We ran BEEF-vdW on Sc<sub>3</sub>CoZn<sub>2</sub>(1 1 0) surface (P4/mmm) (film 6.8 angstroms in thickness) and found that its vacuum work function is 3.8 eV.
When Hf<sub>3</sub>N(11-20) surface (P6<sub>3</sub>22) (film 11.0 angstroms in thickness) is calculated with optPBE-vdW, the vacuum work function is 3.6 eV.
When Sc<sub>2</sub>InN(0 0 1) surface (Cmcm) (film 6.7 angstroms in thickness) is calculated with HSE06, the vacuum work function is 3.3 eV.
We ran SG4 on Nb<sub>10</sub>Mo(0 0 1) surface (C2/m) (film 12.3 angstroms in thickness) and found that its vacuum work function is 3.7 eV.
When the (11-20) surface of LaCo2 (P6/mmm) (9.7 Å film) is calculated with r²SCAN (remark: doubtful), the vacuum work function is 3.1 eV.
When Hf<sub>6</sub>ZnSn<sub>2</sub>(10-10) surface (P-62m) (film 19.8 angstroms in thickness) is calculated with PBEsol, the vacuum work function is 4.1 eV.
When KTl(10-10) surface (P6<sub>3</sub>/mmc) (film 13.9 angstroms in thickness) is calculated with HSE06 (remark: doubtful), the vacuum work function is 2.4 eV.
We ran SG4 on a (100) film of Sc5SiSe4 (about 9 Å thick ({310} on the underlying cubic axes)) and found that its vacuum work function is 3.1 eV.